Simulation summary

crystal, system, functional, remark, result
abstraction MoCl₄(g) + SiH₃(g) → MoCl₃(g) + SiH₃Cl(g), -, CCSD(T)//ωB97X-D3(BJ), the same calculation in ωB97M-V missed its lab check on transition metals' reaction enthalpies, 298 K reaction enthalpy -129.4 kJ/mol
O at 3.5 atoms per nm² sandwiched between hcp Ru(101̄0) leads, "stack order bottom → top, close-packed rows ∥", RPBE, the same calculation in r2SCAN missed its lab check; an idealized interface, work of separation at the weakest cut 4.02 J/m^2